DFT results

Q: What does scalar-relativistic ωB97M-V give for an isolated neutral B–Sr atom pair (most stable electronic state found, E = 0 for the dissociated atoms) (remark: not checked against measurements)?
A: The interaction energy (1.5 Å apart) is 6.384 eV, the interaction energy (1.6 Å apart) is 4.577 eV, the interaction energy (1.8 Å apart) is 2.289 eV, the interaction energy (2 Å apart) is 0.622 eV and the interaction energy (2.2 Å apart) is -0.201 eV.

Q: What does HSE06 on r2SCAN geometries give for an In atom (bonded to 5 O at 2.03 to 2.45 Å) in amorphous InGaO_x (In/Ga = 2/1) (defect-free, melt-quenched sample 1) (remark: such values missed their lab check, which had only other elements; a learned potential made the glass)?
A: The quadrupole coupling C_Q of ¹¹⁵In is 193 MHz.

Q: What does DFT (r2SCAN) give for Ru on N's site in TiAlN2 [I41/amd] (an ordered alloy)?
A: The Bader charge of Ru is -1.88 e, the magnetic moment of Ru is 0.0 μB, the relaxation volume is 17.8 Å³, the shortest Ru-Al distance is 2.17 Å, the shortest Ru-Ti distance is 2.17 Å and the shortest Ru-N distance is 2.23 Å.

Q: What does r2SCAN+rVV10//rev-vdW-DF2 give for the reaction Ru(dmbd)(CO)3* → Ru(CH3C(CH)C(CH2)CH3)(CO)3* + H* on Ru(0001) precovered with 7.5 O per nm² (1.59 nm² cell, dmbd: 2,3-dimethylbutadiene) (remark: the same calculation in rev-vdW-DF2 missed its lab check on clean surfaces' barriers; it binds differently on the clean surface)?
A: The energy of the transition state less that on the clean surface, both relative to the gas is 2.31 eV.

Q: What does rev-vdW-DF2 give for WBr2 adsorbed on Si-terminated tetragonal WSi2(112)?
A: The shortest bond from adsorbate W to surface Si is 2.48 Å, the shortest bond from adsorbate W to surface W is 3.20 Å, the shortest bond from adsorbate Br to surface Si is 2.40 Å and the longest W-Br bond length within the adsorbate is 2.76 Å.

Task: estimate the optB88-vdW//rev-vdW-DF2 result for the reaction CH3O* → HCHO* + H* on Si-terminated PtSi(011) (axes b < a < c) (remark: not checked against measurements).
Answer: reaction energy (each species adsorbed separately) 0.18 eV

Task: estimate the r2SCAN + transition-state theory with r2SCAN vibrations result for the Al adatom on Al-terminated Cmmm Al2Ti(001) (most stable ideal termination, axes chosen so that a < b) (remark: this method missed its lab check on pure metals' adatoms; this ideal face wouldn't be stable in equilibrium).
Answer: log10 of the defect's own diffusion coefficient in cm²/s at 300 °C (along [100]) -7.7

Task: estimate the ωB97M-V//ωB97X-D3(BJ) result for the appearance of Br⁺ from gaseous Si(O)HBr under electron impact (co-products: Si(O)H + 2 e⁻) (remark: not checked against measurements).
Answer: thermochemical threshold energy at 0 K 15.40 eV

Q: What does PBEsol ΔSCF on r2SCAN+rVV10 geometries give for a surface Ti atom (bonded to 5 N, and to O of the adsorbate; 0.1 Å below the adsorbate-free surface's top heavy atom) beside intact adsorbed EtOH on bare TiN(100) (coverage 0.86 per nm²) (remark: its lab check passed, but had no case like this; its calibration, in a metal, may not carry over)?
A: The core-level Ti 2p3/2 binding energy (from the Fermi level, calibrated to one measured line) is 454.89 eV.

Task: estimate the r2SCAN ΔSCF on HSE06 geometries result for an O atom (bonded to 2 Si at 1.61 to 1.64 Å with an angle of 140°; 3.5 Å from the defect's centre; 0.8 Å into the amorphous SiO2 from the Si/SiO2 interface at the channel's lower face) at a Si dangling bond (backed by three Si) (charge 0; spin moment 1 μB; 0.7 Å into the Si from the Si/SiO2 interface at the channel's lower face) in a stack of HfO2/SiO2 on Si(001) (remark: atoms' shifts narrowly missed their lab check; one small model of the interface; the mean of any spin-split line).
Answer: core-level O 1s binding-energy shift (relative to the same atom without the defect) -0.05 eV

Task: estimate the ωB97X-D3(BJ) result for gaseous AlCl(NCO)⁻ (singlet, anion of: chloro(isocyanato)aluminium).
Answer: zero-point energy 0.381 eV, lowest harmonic wavenumber 45 cm-1 and highest harmonic wavenumber 2316 cm-1

Q: What does LAK on r2SCAN geometries give for the F-43m SiGe host with antimony incorporated at 1.56% of the silicon lattice positions (3.7×10²⁰ cm⁻³) (non-SOC calculation, ordered alloy host at its undoped r2SCAN lattice constants, periodic neutral impurity array) (remark: not checked against measurements)?
A: The band velocity relative to the undoped band's (corrected for the array's band folding, at the Fermi surface) is 0.99, the spectral weight kept by the unfolded band (at the Fermi surface) is 96 %, the share of the band on Sb (at the Fermi surface) is 3.8 % and the share of the band on the replaced atom before doping (at the Fermi surface) is 0.7 %.

Q: What does RPBE//rev-vdW-DF2 give for the reaction Ru(chd)(CO)2* → Ru(chd)(CO)* + CO* on Al-terminated RuAl(100) (chd: 1,3-cyclohexadiene)?
A: The activation barrier from the adsorbed reactant is 1.58 eV.

Q: What does a collision-limit estimate on ωB97M-V//PBE0-D3(BJ) give for the gas-phase reaction SiF3(NMe2) → SiF2(NMe2) + F (remark: not checked against measurements)?
A: The log10 of an upper bound on the high-pressure rate constant in s⁻¹ (200 °C) is -57.3, the log10 of an upper bound on the high-pressure rate constant in s⁻¹ (300 °C) is -44.3 and the log10 of an upper bound on the high-pressure rate constant in s⁻¹ (400 °C) is -35.1.

Q: What does r2SCAN+rVV10 give for one NH3 molecule in amorphous Si44N62H26 (a model of SiN:H at 20 at.% H concentration) (at one cell's bottleneck, in a ring of 9 Si and 9 N atoms, centred 1.7 Å from the nearest atom of the undisturbed glass, closest contact N to H 1.66 Å, at the transition state) (remark: the glass is a bond-switching model; for the intact gas, which may also react with the glass)?
A: The Bader charge of the molecule is 0.03 e, the longest bond length in the molecule is 1.020 Å, the largest displacement of an atom of the glass is 0.91 Å and the strain energy of the glass is 0.59 eV.

Q: What does r2SCAN + Boltzmann transport with a constant mean free path give for B2 ScCu [Pm-3m] (r2SCAN structure) (remark: not checked against measurements)?
A: The transverse orbital magnetoresistance Δρ/ρ (averaged over three axes, with field times mean free path at 100 T nm) is 0.81 %, the transverse orbital magnetoresistance Δρ/ρ (averaged over three axes, with field times mean free path at 1000 T nm) is 18 %, the longitudinal orbital magnetoresistance Δρ/ρ (averaged over three axes, with field times mean free path at 100 T nm) is 0.35 % and the longitudinal orbital magnetoresistance Δρ/ρ (averaged over three axes, with field times mean free path at 1000 T nm) is 6.5 %.

Q: What does CCSD(T)//ωB97X-D3(BJ) give for the gas-phase DEA reaction GeFBr3 + e⁻ → GeFBr2 + Br⁻ (remark: not checked against measurements)?
A: The thermochemical threshold energy at 0 K is -0.06 eV.

Task: estimate the transition-state theory on ωB97M-V//r2SCAN+rVV10 result for the reaction C3H9Si* + H2 → C3H10Si + H* at a full inhibitor layer of chlorotrimethylsilane (bound by SiMe3Cl + H* → SiC3H9* + HCl; 2.7 per nm²) on a-Al2O3 (7.2 OH/nm²) (surface cell area 1.11 nm², p = 10 Pa) (remark: r2SCAN+rVV10 missed its lab check on layers' densities and losses; one patch of a glass that a learned potential made; the slab has a lower form; with estimated vibrations).
Answer: log10 of the net rate per site in s⁻¹, ignoring competing reactions (150 °C) -26.6, log10 of the net rate per site in s⁻¹, ignoring competing reactions (250 °C) -21.0, log10 of the net rate per site in s⁻¹, ignoring competing reactions (350 °C) -17.3 and log10 of the net rate per site in s⁻¹, ignoring competing reactions (450 °C) -14.5

Task: estimate the PBE0-D3(BJ)//ωB97X-D3(BJ) result for the gas-phase dissociation SiMe(OH)2 → Si(OH)2 + CH3 (remark: not checked against measurements).
Answer: bond dissociation energy at 0 K 1.86 eV

Q: What does RPBE give for Ge on Si's site in RhSi [Pnma] (remark: not checked against measurements)?
A: The formation energy relative to that of Ge's most stable site (extreme Rh-rich limit, where a native defect costs no energy) is 0.00 eV, the formation energy relative to that of Ge's most stable site (extreme Si-rich limit, where a native defect costs no energy) is 0.25 eV and the formation energy relative to that of Ge's most stable site (chemical potentials midway between their two extremes) is 0.00 eV.

Task: estimate the rev-vdW-DF2 with HSE06 band edges result for substitutional niobium on the silicon site in α-silicon nitride [P31c, no. 159] (Wyckoff 6c, CN = 4 (N), d_avg = 1.74 Å, μi = μi(elemental phase)) (remark: not checked against measurements).
Answer: formation energy with Fermi level in mid gap 2.96 eV and most stable charge with Fermi level in mid gap 1 e

Task: estimate the PBE0-D3(BJ)//ωB97X-D3(BJ) result for gaseous SnOBr (name: bromooxotin) (remark: not checked against measurements).
Answer: vertical ionization energy 9.86 eV, adiabatic ionization energy (the cation is rearranged) 8.36 eV, vertical electron affinity 2.69 eV, adiabatic electron affinity 3.13 eV and anion vertical detachment energy 3.40 eV

Task: estimate the LC-ωPBE-D3(BJ)/SMD//B3LYP-D4 result for the aqueous cleavage of the Si-N bond of Si(OH)3-NHSiH3 (a cluster model of silicon nitride) by HF2⁻ with NH4⁺ (3 further explicit waters, etchant at 1 mol/L, its parts already together, associative path) (remark: this method missed its lab check).
Answer: Gibbs energy of the reactant complex relative to the separated reactants (25 °C) 10.7 kJ/mol, Gibbs energy of the first transition state relative to the separated reactants (Si-F forms, 25 °C) 54.0 kJ/mol, Gibbs energy of the first intermediate relative to the separated reactants (adduct, 25 °C) 32.3 kJ/mol, Gibbs energy of the second transition state relative to the separated reactants (H transfer, 25 °C) 43.0 kJ/mol, Gibbs energy of the second intermediate relative to the separated reactants (adduct, 25 °C) 3.7 kJ/mol and Gibbs energy of the product complex relative to the separated reactants (25 °C) -19.3 kJ/mol

Task: estimate the B3LYP-D4/C-PCM with 12 explicit outer waters result for the aqueous [Zn(SO4)(H2O)5] complex (octahedral, singlet, ligand bound by 1 sulfuryl O; ligand, in any protonation state: sulfate).
Answer: mean bond length from Zn to the ligand's sulfuryl O 2.101 Å, mean bond length from Zn to water 2.149 Å, number of hydrogen bonds donated to the outer waters 8 and number of hydrogen bonds accepted from the outer waters 7

Task: estimate the PBE0-D4//rev-vdW-DF2 result for solid Ga(C4H10NO)(Me)2 (C4H10NO has SMILES CNCCC[O-]) (crystal of discrete molecules, P21, 2 f.u. per primitive cell) (remark: the same calculation in rev-vdW-DF2 missed its lab check on differences between like compounds).
Answer: static sublimation energy (no vibrations) 115.7 kJ/mol, sublimation enthalpy at 298 K 110.6 kJ/mol and D4 dispersion part of the static sublimation energy 75.5 kJ/mol

Q: What does DFT (r2SCAN) give for F at the Ir/TaN coincidence phase boundary, (111) plane of Ir against the Ta-terminated (0001) plane of WC-type TaN (substituting for Ir 0.5 Å from the interface plane, towards the TaN, one solute atom per 1.02 nm², matched at 16:13 surface cells, rotated by 13.9°, TaN strained by 2.7% and 2.7%) (remark: not checked against measurements; an idealized interface, with no sites tried inside the TaN; the solute relaxes over 1 Å off that site)?
A: The segregation energy from a substitutional site in bulk Ir (negative if bound) is -2.71 eV.

Task: estimate the HSE06 ΔSCF result for a Si atom (bonded to 1 H at 1.46 Å and 3 O at 1.63 to 1.65 Å; bonded to the added H; 1.9 Å into the amorphous SiO2 from the interface) at a regular Si-Si bond with added H (charge -1; 0.5 Å into the Si from the interface) in a stack of SiO2 on Si(001) (model 3) (remark: atoms' shifts narrowly missed their lab check; one small model of the interface; the passivant doesn't stay bonded at the defect; the named bond stays whole, and another breaks; the frozen core made Si's shifts 12% too large in test molecules).
Answer: core-level Si 2p binding-energy shift (relative to the same atom without the defect) -0.54 eV

Q: What does DFT-PBEsol give for ZrO2 (polar orthorhombic Pca2₁) doped with Gd on 6.25% of the cation sublattice and charge-balanced by vacancies on 1.56% of O sites (one Zr30Gd2O63 quasi-random supercell as a single-domain (001) film, equibiaxial strain of 0%, Voigt axes set with 1 on the long axis and 3 on the polarization vector counted from the fluorite structure) (remark: not checked against measurements)?
A: The elastic constant C44 is 71 GPa, the elastic constant C55 is 73 GPa and the elastic constant C66 is 105 GPa.

Task: estimate the ωB97M-V//ωB97X-D3(BJ) result for GaH⁺ formation from gas-phase GaHI (e⁻ + GaHI → GaH⁺ + I + 2e⁻) (remark: not checked against measurements).
Answer: thermochemical threshold energy at 0 K 10.02 eV

Task: estimate the a collision-limit estimate on ωB97M-V//PBE0-D3(BJ) result for the gas-phase reaction GaBr3(AsH3) → GaBr3 + AsH3 (remark: not checked against measurements; at the collision or kT/h limit).
Answer: log10 of an upper bound on the high-pressure rate constant in s⁻¹ (300 °C) 13.1 and log10 of an upper bound on the high-pressure rate constant in s⁻¹ (400 °C) 13.1

Q: What does B3LYP-D4/C-PCM give for the second transition state in the aqueous oxidation of the Si-Ge bond of Si(GeH3)(OH)2-GeH3 (a cluster model of SiGe) by H2O2 with HF (3 further explicit waters, etchant at 1 mol/L, its parts already together, multistep oxidation; at this point: Ge-O forms, Si-Ge breaks, O-O breaks and H transfer)?
A: The Si-Ge distance (bond to the leaving group) is 2.527 Å and the magnitude of the imaginary frequency is 462 cm-1.

Q: What does DFT-PBEsol give for perovskite SrTiO3 with 1 Ca substituting for Ti and 1 O vacancy per 4 formula units (lowest-energy configuration found, relaxed at zero stress, space group Cm, pseudocubic axes a ≤ b ≤ c, single domain, clamped, 0 K) (remark: the same calculation in r2SCAN+rVV10 missed its lab check; the perovskite cell is partly reconstructed; the cell is polar, so this may be a frozen ferroelectric's response; omits the quantum motion that keeps real SrTiO3 non-polar)?
A: The permittivity between fields of ±1 MV/cm (along b) is 58.5, the polarization induced by 1 MV/cm (along b, in the stiffer sense) is 4.57 μC/cm², the energy density stored at 1 MV/cm (along b, in the stiffer sense) is 2.16 J/cm³, the polarization induced by 1 MV/cm (along b, in the softer sense) is 5.62 μC/cm² and the energy density stored at 1 MV/cm (along b, in the softer sense) is 2.80 J/cm³.